Computed values

Zr₃TiO₈ in P-43m, #215 by DD-r2SCANH => calculated minimum vertical band gap 5.585 eV